Simulation summary

GGA-PBEsol predicts that a supported Mo cluster of 3 atoms on α-SiO2(101) (cristobalite) with 4.9 single SiOH/nm² (lowest form found, unreacted with the surface) (remark: the same calculation in r2SCAN+rVV10 missed its lab check; rests on an intact structure that is metastable against reacting with the surface; the flat form isn't level) has a cluster binding energy per atom vs. separated adatoms on the surface (positive = bound) of 2.83 eV, an E_f/atom, referenced to the bulk metal of 3.99 eV and a binding energy per atom relative to free atoms (positive = bound) of 3.13 eV.

GGA-PBEsol predicts that HfO2 with the monoclinic P21/c structure and 12.5% cationic substitution by Ti (clamped to the polar phase's (111) plane at +2% biaxial strain, in its own lowest orientation, one quasi-random Hf28Ti4O64 cell) (remark: not checked against measurements) has a mean static k value at fixed strain of 22.3, an out-of-plane static dielectric constant (constant strain, long axis ~55° and twofold axis ~55° from the film normal, normal inside the obtuse angle) of 23.7, a mean optical dielectric constant of 5.42, a lowest principal static dielectric constant at constant strain of 17.1, a median principal value of the static relative permittivity tensor, constant strain of 24.6 and a largest eigenvalue of the static dielectric tensor at fixed strain of 25.1.

HSE06 ΔSCF on r²SCAN+rVV10 geometries gives an O atom (in ClMoO2; bonded to Mo, and to Ge of the surface) of the adsorbed product of the step MoO2Cl2 → MoO2Cl* + Cl* on Ge(100)-p(2×2) (clean, buckled dimers) (coverage 0.78 per nm²) (remark: not checked against measurements; the product may have lower forms; less sure, as electrons probably drifted into a level that the hole pulls down) a chemical shift ΔEb of the oxygen 1s binding energy relative to oxygen bonded to molybdenum in MoO2Cl2 vapour of -3.38 eV.

LAK on r²SCAN geometries predicts that an In atom (neighbours O at 2.09, 2.11, 2.12, 2.15 and 2.17 Å; nearest metal In at 3.13 Å; 4.98 Å from the defect) at an O vacancy (charge +1; the missing O was bonded to 1 In and 2 Zn; nearest metals Zn at 1.8 Å, In at 2.0 Å, Zn at 2.3 Å, In at 3.1 Å and In at 3.6 Å) in amorphous In-Zn oxide (In:Zn = 5:1) (remark: a learned potential made the glass; it may ionize in a larger cell; this form is never the stable one in HSE06) has a local s spin magnetization inside the PAW sphere of 0.002 electrons, a p-electron spin moment of the atom within its PAW sphere of 0.002 electrons and a d spin density integrated over the atom's PAW sphere of 0.001 electrons.

r²SCAN with spin–orbit coupling + Boltzmann transport with a constant relaxation time predicts that La3Pt4 (R-3) (r2SCAN structure) (remark: the same calculation in r2SCAN missed its lab check on Hall coefficients for a constant mean free path; the mean Hall coefficient's sign depends on the scattering that is assumed) has a weak-field ordinary Hall coefficient at 295 K with the magnetic field along the a axis of -2.11 ×10⁻¹⁰ m³/C, an ordinary part of the weak-field Hall coefficient at 295 K for H//c (RH < 0 if electron-like) of 8.07 ×10⁻¹⁰ m³/C and an orientation-averaged normal Hall coefficient at 295 K (low field, negative for n-type conduction) of 1.28 ×10⁻¹⁰ m³/C.

RPBE//rev-vdW-DF2 gives Rh2Si (110) (Pnma) (outer planes as cut: Si/Rh/Rh/Rh at depths of 0.0/0.2/0.6/0.8 Å, axes: 5.5 × 3.9 × 7.4 Å) (remark: not checked against measurements) a γ_surf of 1.79 J/m^2.

r²SCAN predicts that a Zn atom (neighbours O at 1.93, 1.97, 2.06 and 2.19 Å; H at 1.72 Å; nearest metal Ga at 2.93 Å; 1.72 Å from the defect) at interstitial H (charge 0; as H on metal; nearest metals Zn at 1.7 Å, Ga at 2.3 Å, Ga at 2.6 Å, Ga at 2.9 Å and Ga at 3.0 Å) in amorphous InGaZnO_x (In/Ga/Zn molar ratio 1/2/1) (remark: a learned potential made the glass; the isotropic part lacks core polarization; this form is never the stable one in HSE06) has an isotropic ⁶⁷Zn hyperfine coupling constant of -44.2 MHz, a principal ⁶⁷Zn hyperfine coupling constant of smallest magnitude of -23.6 MHz, a ⁶⁷Zn hyperfine principal value (intermediate in magnitude) of -48.3 MHz and a ⁶⁷Zn hyperfine coupling Azz (largest-magnitude principal value) of -60.7 MHz.

ωB97M-V//ωB97X-D3(BJ) gives cleavage of the RhH2–O bond in gas-phase Rh(O)H2 (remark: not checked against measurements) a bond dissociation energy at 0 K of 3.20 eV.

scalar-relativistic r²SCAN gives a pair of neutral Pd atoms in vacuum (lowest electronic state found, head-on collision, by centre-of-mass energy) (remark: not checked against measurements) an internuclear separation at closest approach for E = 1000 eV of 0.698 angstrom and an internuclear separation at closest approach for E = 3000 eV of 0.501 angstrom.

GGA-PBEsol gives Cu_2 cluster on monolayer MoS2 (lowest form found, unreacted with the surface) (remark: the same calculation in r2SCAN+rVV10 missed its lab check) a cluster binding energy per atom vs. separated adatoms on the surface (positive = bound) of 0.28 eV, an E_detach (one atom to an isolated adatom) of 0.56 eV, an E_f/atom, referenced to the bulk metal of 2.00 eV and a binding energy per atom relative to free atoms (positive = bound) of 2.08 eV.

HSE predicts that the H interstitial neighboring an O interstitial in InGaZnO4 (IGZO) (P2/m) (with its cations ordered, net spin 0 μB at charge +1 and 1 μB at charge 0, in a metastable form at charge +1) (remark: a lower electronic state was found; one charge is never the lowest (negative U); such values missed their lab check) has an E_rel (q = +1, from the q = 0 geometry) of 3.08 eV.

transition-state theory on rev-vdW-DF2//r²SCAN+rVV10 gives the reaction [C6H6N]* + Zr(NMe2)4 → NMe2* + [C6H6N]Zr(NMe2)3 (Zr(NMe2)4 = tetrakis(dimethylamido)zirconium) at a full inhibitor layer of aniline (bound by aniline → C6H6N* + ½ H2; 4.5 per nm²) on bare TiN(100) surface (1.78 nm² cell, gas at 10 Pa) (remark: not checked against measurements; from a constrained structure, not a true saddle; its electronic state is in doubt; the final products' energy is unknown; with estimated vibrations) a log₁₀ of the net reaction rate per surface site (s⁻¹) at 150 °C, side reactions ignored of -53.3, a log₁₀ of the net reaction rate per surface site (s⁻¹) at 250 °C, side reactions ignored of -44.6 and a log₁₀ of the net reaction rate per surface site (s⁻¹) at 350 °C, side reactions ignored of -38.6.

HSE06 (relaxed in HSE06) gives chlorine substituting for oxygen in amorphous indium gallium zinc oxide (In:Ga:Zn = 1:4:1) (at an O site originally bonded to Ga at 1.83 Å, Ga at 1.92 Å, Ga at 2.15 Å) (remark: a learned potential made the glass; not checked against measurements; one site in one model) an incorporation energy of ½Cl2 into the O vacancy (initial charge 0, final charge +1, Fermi energy at the CBM, negative if exothermic) of -1.53 eV and an incorporation energy of ½Cl2 into the O vacancy (initial charge +2, final charge +1, Fermi energy at the CBM, negative if exothermic) of -1.90 eV.

HSE predicts that a P dopant on an O site in monoclinic zirconia (on the 4e site with 3 Zr + 1 O neighbours at a mean 2.21 Å) (remark: the host's gap may be too narrow; not checked against measurements) has a trap level Et − Ev (3+/+) of 3.03 eV, a trap depth Ec − Et (3+/+) of 2.24 eV, a trap level Et − Ev (+/−) of 3.54 eV and a trap depth Ec − Et (+/−) of 1.73 eV.

LAK predicts that PdZr (Cmcm) (r2SCAN structure, axes a < c < b) (remark: the lattice has imaginary phonons at 295 K in one or more functionals) has a Sharvin conductance per unit area through the (001) plane of 0.354 ×10¹⁵ S/m², a Sharvin conductance per unit area through the (100) plane of 0.455 ×10¹⁵ S/m², a Sharvin conductance per unit area through the (010) plane of 0.412 ×10¹⁵ S/m², a Sharvin conductance per unit area through the (110) plane of 0.453 ×10¹⁵ S/m², a Sharvin conductance per unit area through the (101) plane of 0.452 ×10¹⁵ S/m² and a Sharvin conductance per unit area through the (011) plane of 0.365 ×10¹⁵ S/m².

HSE06 on r²SCAN geometries gives the recoil ejection of NH from the surface of β-Si3N4(0001) with 6.0 OH and 6.0 NH per nm² (kick along the outward normal to the group NH as a whole, which has 2 N-Si bonds to the surface and whose N lies 1.35 Å below the highest atom, 1.50 nm² cell at 0 K) (remark: not checked against measurements) a frozen-geometry removal energy E_rem of neutral NH of 7.52 eV.

RPBE predicts that a single adatom of Ru on Ta(110) with one quarter of its top-layer sites taken by Ir (remark: not checked against measurements; the added element's arrangement is assumed) has a lowest-barrier direction's hop activation energy of 0.766 eV and an adatom–surface atom exchange barrier, Eex of 0.712 eV.

HISS gives V_O defect in amorphous In-Zn oxide, In/Zn = 1/1 (162-atom sample no. 3, Fermi level at the conduction band minimum, against ½O2) (remark: a learned potential made the glass; not checked against measurements) a defect formation energy at the lowest-energy site, q = +2 of 2.08 eV and a defect formation energy at the lowest-energy site, q = 0 of 3.09 eV.

r²SCAN-D4/SMD//B3LYP-D4 with no outer waters predicts that the aqueous conversion of [SiO(H2SiO4)(OH)2]²⁻ (tetrahedral, singlet, ligand bound by 1 O, protonated at O ×2) to [Si(H2SiO4)(OH)4]²⁻ (trigonal bipyramidal, singlet, ligand bound by 1 O, protonated at O ×2) (balanced by liquid water; ligand, in any protonation state: silicate) (remark: not checked against measurements) has a standard Gibbs energy difference (products − reactants) at 25 °C of 21.0 kJ mol⁻¹.

DD-PBE0 gives the molecular O2 interstitial defect in amorphous InGaO (In/Ga = 1/2) (at a site beside a void where it rests at charge 0 as a triplet O2 molecule, with O bonded to no metal, and O bonded to no metal) (remark: a learned potential made the glass; not checked against measurements, and a related check on crystals missed; one site in one model) a trap depth Ec − Et (0/−) of 0.94 eV.

LDA + Landauer transport gives Mn at the (11-21)[1-100] symmetric tilt grain boundary in hcp Ru (substituting for Ru, 1.19 solute atoms per nm²) (remark: the same calculation in r2SCAN missed its lab check on pure metals' clean boundaries; the functionals differ widely on the added resistance; what a magnetic solute adds depends strongly on the functional; may not be converged) a RA_doped − RA_clean of 0.026 fΩ m², a specific resistance (resistance × area) of 0.421 fΩ m², a mean electron reflection probability of 39.7 % and a Landauer G/A of 0.9441 ×10¹⁵ S/m².

r²SCAN-D4//ωB97X-D3(BJ) gives the gas-phase ion-pair formation e⁻ + Ni(EtCp)2 → Ni(EtCp)⁺ + EtCp⁻ + e⁻ (remark: not checked against measurements; a ground state's spin is unsure) an Eth (thermochemical, 0 K) of 8.57 eV.

PBE0-D3(BJ) predicts that the gas-phase reaction SiMe3(iPr-amd) → SiMe3 + iPr-amd (iPr-amd: N,N'-diisopropylacetamidinato) has a smallest Si-N interatomic distance to the leaving ligand in the reactant of 1.792 angstrom, a maximum Si–N bond distance to the dissociating ligand in the undissociated reactant of 2.658 angstrom, a summed Wiberg-Mayer bond order to the departing ligand of 0.83, a relaxed force constant of the bond that breaks of 299 N/m, a q_Bader(LG), reactant (LG = leaving group) of -0.78 e and an electronic dissociation energy to unrelaxed fragments of 431 kJ mol⁻¹.

LC-ωPBE-D3(BJ)/SMD//B3LYP-D4 predicts that the aqueous cleavage of the Si-Ge bond of Si(OSiH3)(GeH3)2-GeH3 (a cluster model of SiGe under its native oxide) by F⁻ (3 further explicit waters, etchant at 1 mol/L, associative path) (remark: this method missed its lab check; ωB97M-V's barriers for Ge and SiGe are far above those from measured etch rates) has a Gibbs free energy of activation ΔG‡ at 25 °C for the greatest climb from the reactants or any previously reached minimum of 81.0 kJ mol⁻¹ and a base-10 logarithm of the per-bond Eyring rate in s⁻¹ at 25 °C and an etchant concentration of 1 mol L⁻¹ of -1.4.

LAK on r²SCAN geometries gives an O atom (bonded to 1 In and 2 Zn; 2.63 Å from the defect) at an O vacancy (charge +2; the missing O was bonded to 1 In and 3 Zn; nearest metals In at 2.0 Å, Zn at 2.4 Å, Zn at 2.4 Å, Zn at 2.5 Å and Zn at 3.1 Å) in amorphous In-Ga-Zn oxide (In:Ga:Zn = 1:1:4) (remark: such values missed their lab check; a learned potential made the glass) a ¹⁷O quadrupole coupling constant (C_Q) of 4.59 MHz.

ωB97X-D3(BJ) predicts that gaseous HfI(NMe2) (name: (dimethylamido)iodohafnium) has a Hf–I distance of 2.667 angstrom, a Hf–N distance of 1.988 angstrom and an I–Hf–N valence angle of 137 degrees.

r²SCAN-D4//ωB97X-D3(BJ) predicts that the gas-phase dissociation Sn(allyl)Cl3 → SnCl3 + allyl (remark: not checked against measurements) has a bond dissociation energy at 0 K of 1.89 eV.

r²SCAN+rVV10 predicts that a surface Co atom (bonded to 9 Co, and to Cl of the adsorbate; 0.1 Å above the adsorbate-free surface's top heavy atom; one of 7 alike) beside reacted Si2Cl6 (split into Cl3Si2 (on Co) and 3 × Cl (on Co)) on bare Co(0001) slab (coverage 1.19 per nm²) (remark: other products may be lower) has a minimum Co–Co bond length of 2.41 angstrom, a longest Co–Co bond length of 2.52 angstrom and a Co–Cl bond length to the adsorbate of 2.37 angstrom.

r²SCAN+rVV10 predicts that the etch step *HfF4 + *O + HF(g) + HF(g) → *HfF4-F + *O-H + HF(g) (HF splitting its H-F bond over HfF4 and O, with a second HF as the proton's relay) on amorphous HfO2 with 6.7 F/nm² (at a site where one Hf atom starts bonded to O at 1.96, O at 2.03, O at 2.03, F at 2.16, F at 2.18, F at 2.25, F at 2.43 Å, 1.19 nm² cell) (remark: not checked against measurements; one patch of a glass that a learned potential made; one site of one small amorphous model; other bonds change too; the product isn't quite the equation's; the surface is metastable, as it has a lower form) has a ΔE (separated reactants → separated products) of -1.30 eV, a ΔE_rxn (separated reactants → adsorbed products, before desorption) of -1.82 eV and an energy to desorb the gaseous product of 0.52 eV.

PBEsol + Boltzmann transport with a constant relaxation time predicts that Sc3P (Pnma) (r2SCAN structure, axes c < a < b) (remark: the same calculation in r2SCAN missed its lab check on Hall coefficients for a constant mean free path; the mean Hall coefficient's sign depends on the scattering that is assumed) has a weak-field ordinary Hall coefficient at 295 K with the magnetic field along the a axis of 6.06 ×10⁻¹⁰ m³/C, an ordinary RH at 295 K (H ∥ b, low-field limit, negative if electron-like) of -5.47 ×10⁻¹⁰ m³/C, an ordinary part of the weak-field Hall coefficient at 295 K for H//c (RH < 0 if electron-like) of 23.4 ×10⁻¹⁰ m³/C and an orientation-averaged normal Hall coefficient at 295 K (low field, negative for n-type conduction) of 8.01 ×10⁻¹⁰ m³/C.

HSE06 on r²SCAN geometries gives an interstitial Ga atom in amorphous hydrogenated silicon carbonitride, a-SiCN:H, containing 39 at.% H (charge +1, Fermi level at mid-gap, mean over cells' lowest sites) (remark: not checked against measurements; the glass is a bond-switching model; the glass settled further in some cells) a formation energy with μ_Ga set to the energy of an isolated Ga atom of -1.24 eV.

GGA-PBEsol gives hcp Zn (P63/mmc) a unit cell dimension a of 2.6103 angstrom and a c-axis length of 4.7972 angstrom. When it is measured, a = 2.665, c = 4.947 Å (293 K).